Calculated properties

Calculations on an H atom (neighbours Ga at 1.58 Å (which has 4 O), Zn at 2.01 Å (4 O); nearest O at 2.41 and 2.49 Å) at interstitial H (charge -1; as H on metal; nearest metals Ga at 1.6 Å, Zn at 2.0 Å, Zn at 2.4 Å, Ga at 3.1 Å and Zn at 3.1 Å) in amorphous InGaZnO4 quenched at 3 K/ps with LAK on r2SCAN geometries (remark: such values missed their lab check, which had only other elements; a learned potential made the glass; usually not the lowest form at this charge) yield a ²H quadrupole coupling constant C_Q of 0.081 MHz and a η (EFG) of 0.12.